DFT results

DD-PBE0 on HSE06 geometries predicts that Be on Al's site next to Ca on Al's site in wurtzite AlN in P63mc (charge -1, spin 1/2, about C1 symmetry, nucleus: Ca with 5 N at 2.18 to 2.92 Å, part of the defect, 2.21 Å from the atom with the most spin) (remark: the isotropic part lacks core polarization) has an isotropic ⁴³Ca hyperfine coupling a of -25.1 MHz and an axial ⁴³Ca hyperfine coupling b (A∥ = a + 2b) of -7.76 MHz.